Mo₅Ta₃ in Pmmm, orthorhombic (+1.5% biaxial strain in the (010) plane) was studied in PBEsol, where its density of states within about 0.2 eV of the Fermi energy equals 0.558 states/eV per atom, its elastic strain energy equals 7.649 meV/atom and its average in-plane normal stress (+ tensile, − compressive) equals 5.259 GPa.
SnZnSSe in P4/mmm was studied in PBE+D3(BJ), where its density of states within about 0.2 eV of the Fermi energy equals 0.219 states/eV per atom and its average Fermi velocity equals 8.272 10⁵ m/s.